Computed values

Ca3Y (space group P4/nmm), neutral Y vacancy, 32-atom cell, Ca-rich by r2SCAN → formation energy 2.04 eV
CaY2Ag6 (space group P6/mmm), neutral Y vacancy, 27-atom cell by r2SCAN+D3(BJ)-ATM → density of states within about 0.4 eV of the Fermi level 0.513 states/eV per atom